Task: estimate the PBEsol+DMFT result for Co4PdPt3 [Cm].
Answer: maximum PM-phase persistent d-shell moment 1.415 Bohr magnetons, largest instantaneous d-electron local moment 1.835 Bohr magnetons and quasiparticle mass enhancement 2.960

Q: What does GGA-PBEsol give for Ag2ZnSiSSe3 [Cm] (-2.4% biaxial strain in the (001) plane)?
A: The calculated electronic band gap is 0.79 eV.

Q: What does HSE give for Y4PAsSb2 [P2/m]?
A: The calculated electronic band gap is 0.00 eV.

Q: What does rVV10 give for SiSe2 [P63/mmc]?
A: The energy relative to the C2221 phase is 354.3 meV per atom.